compound & space group & case & method & remark & (A$_∥$ − A$_{iso}$)/2 for ¹⁰⁷Ag [MHz] \\
\hline
ordered Hf$_{0.5}$Zr$_{0.5}$O$_2$ & No. 7 & Ag substitutional on Hf, polar orthorhombic phase, Hf and Zr in alternate (001) planes, charge 0, spin 1/2, about C1 symmetry, nucleus: Ag with 5 O at 1.99 to 2.53 Å, part of the defect, 2.53 Å from the atom with the most spin & DFT-HSE06 & transition-metal guests' couplings missed their lab check; the orbital term is left out, and may be large & -3.70 \\